{"formula": "Se2S", "sg": "C2", "case": "electrons", "xc": "HSE06 + SOC", "thermopower at 300 K for a doping level of 1e+18 cm⁻³ [μV/K]": -488, "thermopower at 300 K for a doping level of 1e+19 cm⁻³ [μV/K]": -296, "thermopower at 300 K for a doping level of 1e+20 cm⁻³ [μV/K]": -135, "thermopower at 300 K for a doping level of 1e+21 cm⁻³ [μV/K]": -57}
{"formula": "MgZnCoF₆", "sg": "No. 163", "xc": "r²SCAN+U", "√⟨u²⟩ per Cartesian component for Mg at 298 K [Å]": 0.079, "√⟨u²⟩ per Cartesian component for Zn at 298 K [Å]": 0.084, "√⟨u²⟩ per Cartesian component for Co at 298 K [Å]": 0.082, "√⟨u²⟩ per Cartesian component for F at 298 K [Å]": 0.095}
{"formula": "L12 TiAl3", "sg": "Pm-3m", "case": "at 600 K", "xc": "r²SCAN", "remark": "metallic, and in good metals electrons carry most of the heat; by r2SCAN, their part is 68 W/(m K) at 300 K; the lattice part leaves out scattering by electrons, so may be too high", "κL [W/m·K]": 13, "lattice contribution to thermal conductivity in the isotopically pure limit [W/m·K]": 13, "κph with boundary scattering for 100 nm grains [W/m·K]": 11, "lattice component of thermal diffusivity [mm²/s]": 4.9, "volumetric heat capacity at constant volume [MJ/(m³ K)]": 2.59, "anharmonic linewidth/frequency (heat-capacity-weighted, %)": 0.92}
{"formula": "Ca₂MnSbO₆", "sg": "No. 2", "case": "evaluated at temperature T = 300 K", "xc": "r²SCAN+U", "κL [W/m·K]": 5.5, "lattice contribution to thermal conductivity in the isotopically pure limit [W/m·K]": 5.5, "κph with boundary scattering for 100 nm grains [W/m·K]": 3.9, "lattice component of thermal diffusivity [mm²/s]": 2.0, "volumetric heat capacity at constant volume [MJ/(m³ K)]": 2.76, "anharmonic linewidth/frequency (heat-capacity-weighted, %)": 2.0}
{"formula": "CaY₂O₄", "sg": "No. 63", "case": "evaluated at temperature T = 600 K", "xc": "r²SCAN", "grain-interior phonon thermal conductivity parallel to a at 100 nm grain size [W/m·K]": 3.3, "phonon thermal conductivity in the b direction inside one 100 nm grain [W/m·K]": 2.1, "lattice thermal conductivity along the c axis within a single 100 nm grain [W/m·K]": 1.9}
{"formula": "BaSrCaMoO₆", "sg": "No. 216", "xc": "r²SCAN", "remark": "has imaginary modes", "lowest phonon frequency ω_min (imaginary shown as negative) [cm⁻¹]": -153, "upper limit of the phonon spectrum [cm⁻¹]": 833}
{"formula": "Li₃Gd(BO₃)₂", "sg": "No. 14", "case": "evaluated at temperature T = 300 K", "xc": "r²SCAN", "grain-interior phonon thermal conductivity parallel to a at 100 nm grain size [W/m·K]": 2.7, "phonon thermal conductivity in the b direction inside one 100 nm grain [W/m·K]": 2.1, "lattice thermal conductivity along the c axis within a single 100 nm grain [W/m·K]": 2.2}
{"formula": "AgMgCo₂F₈", "sg": "No. 38", "xc": "r²SCAN+U and HSE06", "ε∞": 4.10, "ionic permittivity": 3.73, "refr. index": 2.02, "n_max − n_min": 1.011, "sub-gap reflectivity R": 0.115, "optical polarizability [Å³ per formula unit]": 17.7}
{"formula": "AgCuAl₂S₄", "sg": "No. 121", "case": "conduction-band electrons", "xc": "r²SCAN + SOC", "(S²σ/τ)_max at T = 900 K subject to abs(S) ≥ 100 μV/K [×10¹⁰ W/(m K² s)]": 10}
{"formula": "Zn₄SiS₆", "sg": "No. 9", "xc": "r²SCAN", "elastic stiffness constant C44 [GPa]": 33.8, "elastic stiffness constant C55 [GPa]": 33.7, "elastic stiffness constant C66 [GPa]": 35.1, "elastic stiffness constant C15 [GPa]": 1.4, "elastic stiffness constant C25 [GPa]": -3.0, "elastic stiffness constant C35 [GPa]": 4.5}
{"formula": "ScCrN2", "sg": "R-3m", "xc": "r²SCAN", "remark": "without LO-TO splitting", "highest-frequency Γ mode without LO–TO splitting [cm⁻¹]": 664}
{"formula": "TaRh₂Zn", "sg": "No. 139", "xc": "PBEsol + SOC", "λep": 0.23, "share of the total EPC constant due to the three lowest-frequency phonon branches [%]": 50, "superconducting critical temperature Tc [K]": 0.00, "Tc^aniso [K]": 0.00, "electronic heat capacity coefficient renormalised by electron-phonon coupling [mJ/(K² mol of formula units)]": 3.6, "total DOS at the Fermi level (both spins) [per eV per atom]": 0.31}